First-principles data

crystal; system; method; remark; result
Ga2O3 with an amorphous structure; "Ga atom (neighbours O at 1.88, 1.93, 1.97, 2.02 and 2.24 Å; nearest metal Ga at 2.70 Å; 3.68 Å from the defect) at an O vacancy (charge +2; the missing O was bonded to 3 Ga; nearest metals Ga at 1.7 Å, Ga at 2.0 Å, Ga at 2.8 Å, Ga at 3.3 Å and Ga at 3.3 Å)"; HSE06 on r2SCAN geometries; "such values missed their lab check; a learned potential made the glass; includes a lasting rearrangement of the glass; the sign means little, as η is near 1"; "quadrupole coupling C_Q of ⁷¹Ga 33.2 MHz; field-gradient asymmetry η 0.90"
amorphous ternary oxide containing gallium and zinc in a mole ratio of 1 to 1; "Ga atom (with a share of the trapped electrons; neighbours O at 1.85, 1.85 and 1.94 Å; nearest metal Ga at 2.46 Å; 1.43 Å from the defect) at an O vacancy with one H 2.2 Å away (charge -1; as H on metal; the missing O was bonded to 2 Ga and 2 Zn; the metals nearest to the vacant site are Ga at 1.4 Å, Ga at 1.6 Å, Zn at 2.1 Å, Zn at 2.6 Å and Zn at 2.7 Å)"; HSE06 on r2SCAN geometries; "such values missed their lab check; a learned potential made the glass; metals trap two of the electrons; the sign means little, as η is near 1"; "quadrupole coupling C_Q of ⁷¹Ga 16.7 MHz; field-gradient asymmetry η 0.89"
amorphous 3:2:1 indium-gallium-zinc oxide; "Ga atom (bonded to 4 O; 2.36 Å from the defect) at an O vacancy (charge +2; the missing O was bonded to 1 In and 2 Ga; nearest metals In at 2.3 Å, Ga at 2.3 Å, Ga at 2.4 Å, In at 2.9 Å and In at 3.4 Å)"; r2SCAN meta-GGA; "such values missed their lab check; a learned potential made the glass; includes a lasting rearrangement of the glass"; "quadrupole coupling C_Q of ⁷¹Ga -26.8 MHz; field-gradient asymmetry η 0.45"
amorphous ternary oxide containing gallium and zinc in a mole ratio of 5 to 1; "Ga atom (bonded to 5 O; 3.51 Å from the defect) at an O vacancy (charge 0; the missing O was bonded to 3 Ga; nearest metals Ga at 1.5 Å, Ga at 1.6 Å, Ga at 2.3 Å, Ga at 3.4 Å and Ga at 3.4 Å)"; HSE06 on r2SCAN geometries; "such values missed their lab check; a learned potential made the glass"; quadrupole coupling C_Q of ⁷¹Ga 13.3 MHz
amorphous 1:3:2 indium-gallium-zinc oxide; "Ga atom (bonded to 5 O; 3.31 Å from the defect) at an O vacancy holding two H (charge 0; as two H on metals; the missing O was bonded to 1 Ga and 3 Zn; nearest metals Zn at 1.7 Å, Zn at 2.0 Å, Ga at 2.3 Å, Zn at 2.9 Å and Ga at 3.2 Å)"; HSE06 on r2SCAN geometries; "such values missed their lab check; a learned potential made the glass"; quadrupole coupling C_Q of ⁷¹Ga -7.2 MHz
amorphous In-Ga-Zn oxide (In:Ga:Zn = 2:3:1); "Ga atom (bonded to 4 O; 2.95 Å from the defect) at an O vacancy (charge +2; the missing O was bonded to 2 In and 2 Ga; nearest metals Ga at 2.2 Å, In at 2.4 Å, In at 2.5 Å, Ga at 3.0 Å and Ga at 3.3 Å)"; HSE06 on r2SCAN geometries; "such values missed their lab check; a learned potential made the glass"; quadrupole coupling C_Q of ⁷¹Ga 22.7 MHz
InGaZnO4 with an amorphous structure; "Ga atom (bonded to 4 O; 3.91 Å from the defect) at an O vacancy with one H 2.2 Å away (charge -1; as H on metal; the missing O was bonded to 1 Ga and 2 Zn; the metals nearest to the vacant site are Zn at 1.6 Å, Ga at 1.7 Å, Zn at 1.7 Å, Zn at 2.7 Å and Zn at 3.3 Å)"; HSE06 on r2SCAN geometries; "such values missed their lab check; a learned potential made the glass; it may ionize in a larger cell; metals trap two of the electrons, and in HSE06 such forms are almost never as stable as charge +1"; quadrupole coupling C_Q of ⁷¹Ga -22.2 MHz
amorphous ternary oxide containing gallium and zinc in a mole ratio of 2 to 1; "Ga atom (with a share of the trapped electrons; neighbours O at 1.93, 1.94 and 1.96 Å; nearest metal Ga at 2.58 Å; 3.93 Å from the defect) at interstitial H (charge -1; as a hydroxyl; nearest metals Ga at 2.5 Å, Zn at 2.5 Å, Zn at 2.5 Å, Ga at 3.0 Å and Ga at 3.0 Å)"; r2SCAN meta-GGA; "such values missed their lab check; a learned potential made the glass; metals trap two of the electrons; includes a lasting rearrangement of the glass"; "quadrupole coupling C_Q of ⁷¹Ga -27.6 MHz; field-gradient asymmetry η 0.32"
amorphous ternary oxide containing gallium and zinc in a mole ratio of 1 to 2; "Ga atom (bonded to 4 O; 3.98 Å from the defect) at an O vacancy with one H 2.1 Å away (charge +1; as H on metal; the missing O was bonded to 3 Ga; the metals nearest to the vacant site are Ga at 1.9 Å, Ga at 2.2 Å, Ga at 2.4 Å, Zn at 2.6 Å and Zn at 2.7 Å)"; r2SCAN meta-GGA; "such values missed their lab check; a learned potential made the glass"; "quadrupole coupling C_Q of ⁷¹Ga 23.0 MHz; field-gradient asymmetry η 0.34"
amorphous ternary oxide containing indium and gallium in a mole ratio of 1 to 2; "Ga atom (bonded to 4 O; 2.23 Å from the defect) at an O vacancy (charge +2; the missing O was bonded to 1 In and 2 Ga; nearest metals Ga at 2.1 Å, In at 2.1 Å, Ga at 2.2 Å, Ga at 2.6 Å and Ga at 3.4 Å)"; HSE06 on r2SCAN geometries; "such values missed their lab check; a learned potential made the glass"; quadrupole coupling C_Q of ⁷¹Ga 27.5 MHz
amorphous 1:1:2 indium-gallium-zinc oxide; "Ga atom (bonded to 4 O; 3.51 Å from the defect) at an O vacancy (charge +2; the missing O was bonded to 1 Ga and 3 Zn; nearest metals Zn at 2.1 Å, Zn at 2.3 Å, Ga at 2.9 Å, Zn at 2.9 Å and Zn at 3.4 Å)"; r2SCAN meta-GGA; "such values missed their lab check; a learned potential made the glass"; "quadrupole coupling C_Q of ⁷¹Ga 8.0 MHz; field-gradient asymmetry η 0.57"
amorphous In-Ga-Zn oxide (In:Ga:Zn = 2:1:3); "Ga atom (bonded to 4 O; 3.44 Å from the defect) at an O vacancy (charge +2; the missing O was bonded to 2 In and 1 Zn; nearest metals Zn at 2.3 Å, In at 2.3 Å, In at 2.8 Å, In at 3.1 Å and In at 3.2 Å)"; LAK on r2SCAN geometries; "such values missed their lab check; a learned potential made the glass"; quadrupole coupling C_Q of ⁷¹Ga 15.1 MHz
amorphous 1:4:1 indium-gallium-zinc oxide; "Ga atom (bonded to 5 O; to 6 O without the defect; 2.43 Å from the defect) at an O vacancy (charge +2; the missing O was bonded to 3 Ga; nearest metals Ga at 2.4 Å, Ga at 2.7 Å, Ga at 2.9 Å, Ga at 3.3 Å and Ga at 3.5 Å)"; HSE06 on r2SCAN geometries; "such values missed their lab check; a learned potential made the glass"; quadrupole coupling C_Q of ⁷¹Ga 19.5 MHz
amorphous ternary oxide containing indium and gallium in a mole ratio of 1 to 5; "Ga atom (bonded to 4 O; 2.40 Å from the defect) at interstitial H (charge +1; as a hydroxyl; nearest metals Ga at 2.4 Å, Ga at 2.5 Å, In at 2.5 Å, Ga at 2.7 Å and Ga at 3.3 Å)"; r2SCAN meta-GGA; "such values missed their lab check; a learned potential made the glass"; "quadrupole coupling C_Q of ⁷¹Ga 17.1 MHz; field-gradient asymmetry η 0.14"
amorphous 4:1:1 indium-gallium-zinc oxide; "Ga atom (bonded to 4 O; 3.91 Å from the defect) at an O vacancy (charge +2; the missing O was bonded to 4 In; nearest metals In at 2.2 Å, In at 2.5 Å, In at 2.5 Å, In at 2.6 Å and In at 3.1 Å)"; r2SCAN meta-GGA; "such values missed their lab check; a learned potential made the glass"; "quadrupole coupling C_Q of ⁷¹Ga -8.5 MHz; field-gradient asymmetry η 0.62"
amorphous 1:2:1 indium-gallium-zinc oxide; "Ga atom (bonded to 4 O and 1 H; to 4 O without the defect; 2.06 Å from the defect) at an O vacancy with two H 2.2 and 4.7 Å away (charge +2; as one H on metal and a hydroxyl; the missing O was bonded to 2 In, 1 Ga and 1 Zn; the metals nearest to the vacant site are Zn at 2.0 Å, Ga at 2.1 Å, In at 2.5 Å, In at 2.9 Å and Ga at 3.2 Å)"; LAK on r2SCAN geometries; "such values missed their lab check; a learned potential made the glass"; quadrupole coupling C_Q of ⁷¹Ga -14.2 MHz